Calculated properties

## Si (silicon), Ag on a lattice site, charge -2, spin 1/2, about C1 symmetry, nucleus: Si with 4 Si at 2.36 to 2.37 Å, 5.84 Å from the atom with the most spin
PBEsol on HSE06 geometries results
integrated spin magnetization in the atom's Voronoi volume: 0.033 electrons

## 4H-silicon carbide, native C interstitial neighboring Al at the Si position, 4H polytype, charge 0, spin 1/2, on the quasi-cubic site of Si, about Cs symmetry, nucleus: Si with 4 C at 1.85 to 1.90 Å, 4.54 Å from the atom with the most spin, mean of 2 alike
DD-PBE0 on HSE06 geometries results
integrated spin magnetization in the atom's Voronoi volume: 0.005 electrons